Computed values

r2SCAN on r2SCAN+rVV10 geometries predicts that a surface Ga atom (bonded to 3 O, and to Br of the adsorbate; 1.1 Å below the adsorbate-free surface's top heavy atom) beside reacted HBr (split into Br (on Ga) and H (on O)) on non-crystalline InGaZnO4 carrying 6.9 OH per nm² of surface (surface concentration Γ = 0.86 nm⁻²) (remark: one small patch, and a learned potential made the glass; the surface is metastable, as it has a lower form; other products may be lower) has a Bader effective charge of gallium in the ground state of 1.78 e and a net Bader charge of the core-ionized gallium atom, core-hole charge included of 2.12 e. DFT-r2SCAN gives Au on the Ga site (Au_Ga) in wurtzite GaN in P63mc (charge -2, atom: Ga with 4 N at 1.87 to 1.98 Å, 3.2 Å from the defect) a ground-state partial charge on gallium from Bader analysis of 1.62 e and a change in Ga Bader charge relative to the perfect crystal of 0.01 e. DFT-r2SCAN gives Si on the As site next to an As vacancy defect (Si_As–Vac_As) in cubic GaAs (defect charge of +2) a net atomic charge from Bader analysis for one Ga atom 4.8 Å from the center of the defect of 0.61 e, a mean Bader charge per atom for 4 As atoms lying 5.3 Å from the defect center of -0.66 e, a mean Bader charge per atom for 2 As atoms lying 5.4 Å from the defect center of -0.66 e, a net atomic charge from Bader analysis for one As atom 6.0 Å from the center of the defect of -0.65 e and a net atomic charge from Bader analysis for one As atom 6.1 Å from the center of the defect of -0.66 e. DFT-r2SCAN gives the H interstitial next to a native O interstitial (H_i–O_i) in beta-Ga2O3 (net charge +1, at the O lattice position having 3 Ga atoms 1.84 to 1.94 Å away) a net atomic charge from Bader analysis for one Ga atom 3.4 Å from the center of the defect of 2.00 e, a net atomic charge from Bader analysis for one Ga atom 3.5 Å from the center of the defect of 2.01 e and a net atomic charge from Bader analysis for one O atom 3.5 Å from the center of the defect of -1.30 e.